With DFT (r2SCAN), we obtain for interfacial Te occupying the As site at the Au(001)/GaAs(001) contact (1.56×10¹⁴ per cm²) (remark: a lone dopant may differ; an idealized interface; this method failed its lab check on Si and Ge) a ΔE (substituting for As in bulk GaAs, relative to the main interface site) of 1.05 eV, an energy change on moving the impurity from the main interface site to the arsenic site in the eighth atomic layer of GaAs of 0.81 eV, an E(As site, 4th atomic layer of GaAs) − E(main interface site) of 0.34 eV and a site energy when replacing arsenic in the second atomic layer of GaAs, with the main interface site taken as zero of 0.00 eV. With hybrid DFT (HSE06), we obtain for O in an interstitial site at the interface between PtSi(110) and the Si(111) substrate (1.3×10¹⁴ per cm²) (remark: another sort of site lies lower; a lone dopant may differ; an idealized interface; the same calculation in r2SCAN failed its lab check) an energy of an interstitial in Si away from the interface, relative to the main interface site of 1.02 eV, an E<sub>rel</sub> of the interface interstitial vs. the main interface site of 0.00 eV and an energy of an interstitial in bulk PtSi relative to the main interface site of 3.18 eV. With DFT (r2SCAN), we obtain for interstitial Br at the Si<sub>0.75</sub>Ge<sub>0.25</sub>/Si(110) interface (1.19×10¹⁴ per cm²) (remark: another sort of site lies lower; the alloy is an ordered stand-in) a ΔE (substituting for Si in bulk Si<sub>0.75</sub>Ge<sub>0.25</sub>, relative to the main interface site) of -0.21 eV and an energy of an interstitial in bulk Si<sub>0.75</sub>Ge<sub>0.25</sub> relative to the main interface site of -0.02 eV. Calculations on W in place of Ti at the interface of TiSi(101) on Si(001) (1.69×10¹⁴ per cm²) with DFT (r2SCAN) (remark: an idealized interface; this method failed its lab check) yield an energy of an interstitial in Si away from the interface, relative to the main interface site of 3.73 eV, an energy change on moving the impurity from the main interface site to the Ti site in the first atomic layer of TiSi of 0.38 eV, a site energy when replacing titanium in the second atomic layer of TiSi, with the main interface site taken as zero of 0.00 eV, an energy difference (Ti site in the 3rd atomic plane of TiSi minus main interface site) of 0.26 eV and a ΔE (substituting for Ti in bulk TiSi, relative to the main interface site) of 0.08 eV.